2H-AlN, Zr_Al–Vac_N, charge +1, spin 1/2, about Cs symmetry, nucleus: Al with 3 N at 1.86 to 1.90 Å, 3.04 Å from the atom with the most spin, mean of 2 alike by DFT-HSE06 (remark: the isotropic part lacks core polarization) → isotropic ²⁷Al hyperfine coupling a 10.9 MHz, axial ²⁷Al hyperfine coupling b (A∥ = a + 2b) 3.83 MHz